| compound | system | theory | remark | result |
|---|---|---|---|---|
| melt-quenched amorphous InGaZnO4 (quench rate 270 K/ps) | O atom (bonded to 2 In, 1 Ga and 1 Zn; 3.34 Å from the defect) at an O vacancy (charge +2; the missing O was bonded to 3 In and 1 Zn; nearest metals In at 1.8 Å, Zn at 2.2 Å, In at 2.4 Å, In at 2.6 Å and Zn at 3.3 Å) | r2SCAN meta-GGA | not checked against measurements; a learned potential made the glass; includes a lasting rearrangement of the glass; without the cell's charged background, about 0.2 eV higher per unit of positive charge; with the core hole its sign may differ | initial-state oxygen 1s core-electron binding energy minus its mean value in the film without defects 0.54 eV; O 1s BE shift (initial state only, same atom, defective minus pristine) 0.10 eV |
| amorphous In-Ga-Zn-O (In:Ga:Zn = 5:1:6) | O atom (bonded to 2 In and 1 Zn; 3.10 Å from the defect) at an O vacancy (charge 0; the missing O was bonded to 1 In, 1 Ga and 2 Zn; nearest metals Ga at 1.7 Å, In at 1.8 Å, Zn at 1.9 Å, Zn at 2.8 Å and Zn at 2.9 Å) | r2SCAN meta-GGA | not checked against measurements; a learned potential made the glass; with the core hole its sign may differ | initial-state oxygen 1s core-electron binding energy minus its mean value in the film without defects -0.78 eV; O 1s BE shift (initial state only, same atom, defective minus pristine) -0.11 eV |
| amorphous In-Ga-Zn-O (In:Ga:Zn = 1:3:2) | O atom (neighbours Ga at 1.87 Å (which has 4 O), Zn at 1.90 Å (4 O), Zn at 1.96 Å (4 O), Zn at 1.98 Å (4 O)), melt-quench model no. 1, without defects | r2SCAN meta-GGA | not checked against measurements; a learned potential made the glass | initial-state oxygen 1s core-electron binding energy minus its mean value in the film without defects -0.10 eV |
| amorphous In-Ga-Zn-O (In:Ga:Zn = 1:1:2) | O atom (bonded to 1 In, 1 Ga and 2 Zn; 3.42 Å from the defect) at an O vacancy (charge +2; the missing O was bonded to 1 In and 3 Zn; nearest metals Zn at 2.0 Å, Zn at 2.0 Å, Zn at 2.3 Å, In at 2.4 Å and In at 3.3 Å) | r2SCAN meta-GGA | not checked against measurements; a learned potential made the glass; includes a lasting rearrangement of the glass; without the cell's charged background, about 0.2 eV higher per unit of positive charge; with the core hole its sign may differ | initial-state oxygen 1s core-electron binding energy minus its mean value in the film without defects 0.50 eV; O 1s BE shift (initial state only, same atom, defective minus pristine) 0.42 eV |
| amorphous In-Ga-Zn-O (In:Ga:Zn = 3:1:2) | O atom (bonded to 1 Ga and 3 Zn; 3.08 Å from the defect) at interstitial H (charge -1; as H on metal; nearest metals Zn at 1.7 Å, Ga at 1.8 Å, In at 2.6 Å, Ga at 3.2 Å and Zn at 3.2 Å) | r2SCAN meta-GGA | not checked against measurements; a learned potential made the glass; usually not the lowest form at this charge; without the cell's charged background, about 0.2 eV higher per unit of positive charge; with the core hole its sign may differ | initial-state oxygen 1s core-electron binding energy minus its mean value in the film without defects -0.50 eV; O 1s BE shift (initial state only, same atom, defective minus pristine) -0.06 eV |
| amorphous In-Ga-Zn oxide (In:Ga:Zn = 2:2:1) | O atom (bonded to 3 In; 3.36 Å from the defect) at interstitial H (charge +1; as a hydroxyl; nearest metals In at 2.5 Å, In at 2.7 Å, In at 2.7 Å, In at 2.7 Å and Zn at 2.7 Å) | r2SCAN meta-GGA | not checked against measurements; a learned potential made the glass; includes a lasting rearrangement of the glass; without the cell's charged background, about 0.2 eV higher per unit of positive charge; with the core hole its sign may differ | initial-state oxygen 1s core-electron binding energy minus its mean value in the film without defects -0.52 eV; O 1s BE shift (initial state only, same atom, defective minus pristine) 0.12 eV |
| amorphous InGaO_x (In/Ga = 3/1) | O atom (bonded to 2 In and 1 Ga; to 3 In and 1 Ga without the defect; 2.47 Å from the defect) at an O vacancy (charge +2; the missing O was bonded to 2 In and 1 Ga; nearest metals In at 2.1 Å, Ga at 2.4 Å, In at 2.8 Å, In at 3.1 Å and In at 3.5 Å) | r2SCAN meta-GGA | not checked against measurements; a learned potential made the glass; includes a lasting rearrangement of the glass; without the cell's charged background, about 0.2 eV higher per unit of positive charge; with the core hole its sign may differ | initial-state oxygen 1s core-electron binding energy minus its mean value in the film without defects 0.06 eV; O 1s BE shift (initial state only, same atom, defective minus pristine) -0.46 eV |
| amorphous GaZnO_x (Ga/Zn = 1/1) | O atom (bonded to 3 Zn; 3.20 Å from the defect) at an O vacancy (charge 0; the missing O was bonded to 1 Ga and 3 Zn; nearest metals Zn at 1.5 Å, Ga at 1.7 Å, Zn at 1.8 Å, Zn at 2.5 Å and Ga at 3.3 Å) | r2SCAN meta-GGA | not checked against measurements; a learned potential made the glass; with the core hole its sign may differ | initial-state oxygen 1s core-electron binding energy minus its mean value in the film without defects -0.56 eV; O 1s BE shift (initial state only, same atom, defective minus pristine) -0.15 eV |
| amorphous In-Ga-Zn-O (In:Ga:Zn = 4:2:3) | O atom (bonded to 3 In and 1 Zn; 3.56 Å from the defect) at an O vacancy holding one H (charge -1; as H on metal; the missing O was bonded to 1 In, 1 Ga and 1 Zn; nearest metals Zn at 1.8 Å, In at 1.8 Å, In at 2.8 Å, In at 2.9 Å and Ga at 3.1 Å) | r2SCAN meta-GGA | not checked against measurements; a learned potential made the glass; metals trap two of the electrons, and in HSE06 such forms are almost never as stable as charge +1; without the cell's charged background, about 0.2 eV higher per unit of positive charge; with the core hole its sign may differ | initial-state oxygen 1s core-electron binding energy minus its mean value in the film without defects -0.02 eV; O 1s BE shift (initial state only, same atom, defective minus pristine) -0.25 eV |
| amorphous In2O3 (a-In2O3) | O atom (bonded to 4 In; 3.23 Å from the defect) at an O vacancy (charge +2; the missing O was bonded to 3 In; nearest metals In at 2.2 Å, In at 2.6 Å, In at 2.7 Å, In at 3.4 Å and In at 3.7 Å) | r2SCAN meta-GGA | not checked against measurements; a learned potential made the glass; includes a lasting rearrangement of the glass; without the cell's charged background, about 0.2 eV higher per unit of positive charge; with the core hole its sign may differ | initial-state oxygen 1s core-electron binding energy minus its mean value in the film without defects 0.27 eV; O 1s BE shift (initial state only, same atom, defective minus pristine) 0.15 eV |
| amorphous In-Zn oxide (In:Zn = 1:2) | O vacancy (charge +2) | r2SCAN meta-GGA | not checked against measurements; a learned potential made the glass; without the cell's charged background, about 0.2 eV higher per unit of positive charge; with the core hole its sign may differ; some sites aren't minima in HSE06; some sites include a lasting rearrangement of the glass | average over 8 defect sites of the mean initial-state O 1s core-level binding-energy shift of O atoms within 4 Å of the defect, relative to the same atoms without the defect 0.23 eV; initial-state O 1s binding energy shift (averaged over O atoms within 4 Å of the defect, relative to the same atoms in the defect-free structure, minimum of 8 sites) 0.03 eV; initial-state O 1s core-electron binding energy shift (ΔCEBE) from the same atoms in the defect-free host, averaged over O within 4 Å of the defect, maximum of 8 sites sampled 0.41 eV |
| amorphous InZnO_x (In/Zn = 2/1) | O atom (bonded to 3 In and 1 Zn; 3.50 Å from the defect) at interstitial H (charge +1; as a hydroxyl; nearest metals In at 2.4 Å, In at 2.7 Å, In at 2.8 Å, In at 2.9 Å and In at 3.3 Å) | r2SCAN meta-GGA | not checked against measurements; a learned potential made the glass; without the cell's charged background, about 0.2 eV higher per unit of positive charge; with the core hole its sign may differ | initial-state oxygen 1s core-electron binding energy minus its mean value in the film without defects -0.03 eV; O 1s BE shift (initial state only, same atom, defective minus pristine) 0.13 eV |